With mBEEF, we obtain for IrCa2B [R3m, rhombohedral] (remark: doubtful: it includes the strain energy of another functional's geometry) an energy of formation of -0.32 eV/atom.
Calculations on Bi3Al5Se3 [Pmm2, orthorhombic] with PBEsol+D3(BJ) yield an energy of formation of -0.17 eV/atom.
Calculations on PdTaGe2 [P4/nmm, tetragonal] with r²SCAN yield an energy of formation of -0.23 eV/atom.
Calculations on Cu2Sn [Fm-3m] with GGA-PBEsol yield an energy of formation of 0.26 eV/atom.
Calculations on CdPbBr2I2 [C2/m, monoclinic] with r2SCAN+rVV10 yield an energy of formation of -1.10 eV/atom.
Calculations on BaCa3Se4 [P4/mmm] with SG4 yield an energy of formation of -1.92 eV/atom.
With SevenNet-0 (machine-learned potential), we obtain for Zn4Mg6AuCu [Imm2, orthorhombic] an energy of formation of -0.16 eV/atom.
Calculations on VMoB4 [P6/mmm, hexagonal] with RPA@r2SCAN yield an energy of formation of -0.49 eV/atom.
With HSE, we obtain for Mg5CdS5Se [P3m1, trigonal] an energy of formation of -1.39 eV/atom.
With PET-OMat-S (machine-learned potential), we obtain for SrIBr [Pnma, orthorhombic] an energy of formation of -2.05 eV/atom.
Calculations on SrHfO3 [C2/m] with r²SCAN (remark: doubtful: two programs disagree under PBEsol) yield an energy of formation of -3.53 eV/atom. When SrHfO3 (monoclinic) is measured, the formation enthalpy is -1783.6 kJ/mol (298 K).
With HSE, we obtain for Al3AgY3Si2 [P-62m, hexagonal] an energy of formation of -0.66 eV/atom.